{"formula": "reaction Ru(dmbd)(CO)3* → Ru(dmbd)(CO)2* + CO* on Ru(10-15) precovered with 1.2 dmbd per nm²", "case": "1.69 nm² cell, dmbd: 2,3-dimethylbutadiene", "xc": "r2SCAN+rVV10//rev-vdW-DF2", "remark": "the same calculation in rev-vdW-DF2 missed its lab check on clean surfaces' barriers; an adsorbed state may be short-lived; only an estimate, as no saddle converged", "activation energy (Ea) relative to the adsorbed reactant state [eV]": 0.25}
{"formula": "H transfer from adsorbed SiHN(CH3)2 to the Mo/Si-terminated tetragonal MoSi2(110) surface to give SiN(CH3)2* and H*", "xc": "r2SCAN+rVV10//rev-vdW-DF2", "remark": "the same calculation in rev-vdW-DF2 missed its lab check; the top lies below the separated reactants or products", "activation energy (Ea) relative to the adsorbed reactant state [eV]": 0.14}
{"formula": "the reaction Ir(acac)3* → Ir(acac)2* + acac* on Ir(211) precovered with 5.5 H per nm²", "case": "1.82 nm² cell, acac: acetylacetonate", "xc": "r2SCAN+rVV10//rev-vdW-DF2", "remark": "the same calculation in rev-vdW-DF2 missed its lab check on clean surfaces' barriers; DFT didn't follow the whole path", "activation energy (Ea) relative to the adsorbed reactant state [eV]": 1.27}
{"formula": "Al(N(CH3)2)2(Cp)(a) → Al(N(CH3)2)2(a) + Cp(a) on aluminum-terminated NiAl(100)", "xc": "optB88-vdW//rev-vdW-DF2", "remark": "the same calculation in rev-vdW-DF2 missed its lab check; an adsorbate's ring lies on the surface, and has nearly left its metal", "activation energy (Ea) relative to the adsorbed reactant state [eV]": 1.11}
{"formula": "the reaction Si3H8* → SiH3SiHSiH3* + H* on Si-terminated C54-TiSi2(111) precovered with 10.3 CH3 per nm²", "case": "1.36 nm² cell", "xc": "r2SCAN+rVV10//rev-vdW-DF2", "remark": "the same calculation in rev-vdW-DF2 missed its lab check on clean surfaces' barriers; the surface itself rearranges; it may split as it lands; the layer has a lower arrangement that the search missed; the layer rearranges into a lower form than its reference; may include a further rebuilding of the surface; the barrier may be too low, as DFT didn't follow the whole path", "activation energy (Ea) relative to the adsorbed reactant state [eV]": 1.68}
{"formula": "Si(CH3)3(OC(CH3)(CHC(CH3)(O)))* dissociation to CH3* + Si(CH3)2(OC(CH3)(CHC(CH3)(O)))* on the (111) facet of nickel", "xc": "RPBE//rev-vdW-DF2", "remark": "the reactant is unbound in this method, so this means little", "activation energy (Ea) relative to the adsorbed reactant state [eV]": 1.51}
{"formula": "the reaction Co(iPr-dad)2* → Co(CH3CH(CH3)NCHCNCH(CH3)CH3)(iPr-dad)* + H* on Si-terminated CoSi2(111) precovered with 6.1 Co per nm²", "case": "1.49 nm² cell, iPr-dad: 1,4-diisopropyl-1,4-diazabutadiene", "xc": "r2SCAN+rVV10//rev-vdW-DF2", "remark": "the same calculation in rev-vdW-DF2 missed its lab check on clean surfaces' barriers; may include the slab's own magnetism", "activation energy (Ea) relative to the adsorbed reactant state [eV]": 0.22, "transition-state level on the energy profile, with the gas-phase reactant as zero [eV]": -3.03}
{"formula": "reaction AlFI* → AlI* + F* on Al-terminated D023-ZrAl3(110)", "xc": "RPBE//rev-vdW-DF2", "activation energy (Ea) relative to the adsorbed reactant state [eV]": 0.43}
{"formula": "NiSi(010) surface step CH3I(ad) → CH3(ad) + I(ad) (Ni/Si-terminated, cell edges b < a < c)", "xc": "RPBE//rev-vdW-DF2", "activation energy (Ea) relative to the adsorbed reactant state [eV]": 0.88, "transition-state level on the energy profile, with the gas-phase reactant as zero [eV]": 0.86}
{"formula": "reaction Al(Me-amd)I* → AlI* + Me-amd* on Al/Cu-terminated η2-CuAl(001) (axes b < c < a)", "case": "Me-amd: N,N'-dimethylacetamidinate", "xc": "rev-vdW-DF2", "remark": "this method missed its lab check; the saddle has no imaginary mode on a rigid slab", "activation energy (Ea) relative to the adsorbed reactant state [eV]": 0.96}
{"formula": "the reaction CC(O)CHC(O)O* → OC(O)CHCO* + C* on Pt(111)", "xc": "optB88-vdW//rev-vdW-DF2", "remark": "the same calculation in rev-vdW-DF2 missed its lab check", "activation energy (Ea) relative to the adsorbed reactant state [eV]": 0.65}
{"formula": "the reaction AlI3* → AlI2* + I* on Al-terminated Al3Ti(110) precovered with 17.1 Al per nm²", "case": "1.4 nm² cell", "xc": "optB88-vdW//rev-vdW-DF2", "remark": "the same calculation in rev-vdW-DF2 missed its lab check on clean surfaces' barriers; the surface itself rearranges", "activation energy (Ea) relative to the adsorbed reactant state [eV]": 0.10}
{"formula": "reaction tmm* → CH2C(CH)CH2* + H* on Al/Ru-terminated RuAl(110)", "case": "tmm: trimethylenemethane", "xc": "RPBE//rev-vdW-DF2", "activation energy (Ea) relative to the adsorbed reactant state [eV]": 0.62}
{"formula": "(CH3)2NNH2(a) → N(CH3)2(a) + NH2(a) on Mo(110) precovered with 3.6 × 10¹⁴ PF3/cm²", "case": "slab cell with a surface area of 1.12 nm²", "xc": "optB88-vdW//rev-vdW-DF2", "remark": "the same calculation in rev-vdW-DF2 missed its lab check on clean surfaces' barriers", "activation energy (Ea) relative to the adsorbed reactant state [eV]": 0.39, "change in transition-state energy from the clean surface, with both energies relative to the gas [eV]": -0.42}
{"formula": "decomposition of surface-bound RhCl(PF3)2 to surface-bound Rh(PF3)2 and Cl on Rh(211) with 7.9 coadsorbed CH3 per nm²", "case": "slab cell with a surface area of 1.78 nm²", "xc": "optB88-vdW//rev-vdW-DF2", "remark": "the same calculation in rev-vdW-DF2 missed its lab check on clean surfaces' barriers; the layer rearranges into a higher form than its reference, and a lower one may exist; a pose with a barely broken bond is lower; an adsorbed state may be short-lived; the barrier may be too high, as the path starts above the reactants' lowest state; the saddle has no imaginary mode on a rigid slab; the search may have missed a lower arrangement of the layer", "activation energy (Ea) relative to the adsorbed reactant state [eV]": 0.55}
{"formula": "reaction Me-amd* → CH3NC(CH2)NCH3* + H* on Al/Cu-terminated θ-CuAl2(101)", "case": "Me-amd: N,N'-dimethylacetamidinate", "xc": "rev-vdW-DF2", "remark": "this method missed its lab check", "activation energy (Ea) relative to the adsorbed reactant state [eV]": 1.31}
{"formula": "the reaction cyclo[C(CH3)CH2CH2CHCH]* → MeCpH* + H* on Si-terminated ZrSi2(021) (axes c < a < b)", "case": "MeCpH: 1-methylcyclopentadiene", "xc": "r2SCAN+rVV10//rev-vdW-DF2", "remark": "the same calculation in rev-vdW-DF2 missed its lab check", "activation energy (Ea) relative to the adsorbed reactant state [eV]": 1.23}
{"formula": "Mo(HBr)(NH)Br* → Mo(NH)Br* + HBr* on the Mo/N-terminated β-Mo2N(001) surface", "xc": "RPBE//rev-vdW-DF2", "remark": "the program warned about an electronic state", "activation energy (Ea) relative to the adsorbed reactant state [eV]": 0.79}
{"formula": "reaction SiH2Cl2* → SiHCl2* + H* on Si-terminated PtSi(011) (axes b < a < c) precovered with 3.8 CH3 per nm²", "case": "slab cell with a surface area of 1.58 nm²", "xc": "rev-vdW-DF2", "remark": "this method missed its lab check on clean surfaces' barriers", "activation energy (Ea) relative to the adsorbed reactant state [eV]": 0.26, "reverse activation barrier from the separately adsorbed products [eV]": 1.54, "transition-state level on the energy profile, with the gas-phase reactant as zero [eV]": -0.16, "change in transition-state energy from the clean surface, with both energies relative to the gas [eV]": -0.13}
{"formula": "elementary step Si3H8* → SiH3SiHSiH3* + H* on CoSi(100) (Co/Si termination, PF3 precoverage 4.3 nm⁻²)", "case": "slab cell with a surface area of 1.17 nm²", "xc": "optB88-vdW//rev-vdW-DF2", "remark": "the same calculation in rev-vdW-DF2 missed its lab check on clean surfaces' barriers; further bonds break past the saddle", "activation energy (Ea) relative to the adsorbed reactant state [eV]": 1.43, "transition-state level on the energy profile, with the gas-phase reactant as zero [eV]": 0.18}